First-principles data

DFT-PBEsol gives HfAu2SSe2 (C2/m) a mean atomic volume of 22 Å³/atom.
BEEF-vdW gives RuLaCs2O6 (Fm-3m) a mean atomic volume of 17 Å³/atom.